First-principles data

| Compound | System | Method | Remark | Result |
|---|---|---|---|---|
| BH3 on Si(100)-(2×1) with each dimer atom capped by a single H | undissociated, 0.85 molecules/nm² | ωB97M-V//r²SCAN+rVV10 | not checked against measurements | energy of adsorption from half an isolated B2H6 molecule 0.26 eV |
| bare (001) face of GaAs with the β-type centered (4×4) reconstruction | reaction As4(g) → As4* (adsorption of a growth species), 1.28 nm² supercell | r²SCAN+rVV10 | not checked against measurements | adsorption energy E_ads (negative if bound) -0.58 eV |
| AlMe2Cl adsorbed on hydroxylated monoclinic ZrO2(001), with 7.5 bridging OH per nm² | undissociated, 0.93 molecules/nm² | r²SCAN+rVV10 | not checked against measurements | E_ads (vs. ½ [AlMe2Cl]2) -1.50 eV |
| BH3 adsorbed on bare Ir(111) | coverage 0.98 per nm², intact | RPBE | the same calculation in r2SCAN+rVV10 missed its lab check; at best metastable, as a reacted form is lower in r2SCAN+rVV10 | energy of adsorption from half an isolated B2H6 molecule -1.13 eV |
| AlMe3 adsorbed on dried amorphous SiO2, with strained, exposed Si and 1.4 free OH per nm² | undissociated, 0.69 molecules/nm² | RPBE-D3//r²SCAN+rVV10 | the same calculation in r2SCAN+rVV10 missed its lab check; partly dissociated, with a bond stretched by over 18%; one small patch, and a learned potential made the glass; the surface is metastable, as it has a lower form; at best metastable, as a reacted form is lower in r2SCAN+rVV10 | adsorption energy relative to ½ Al2Me6 -0.81 eV |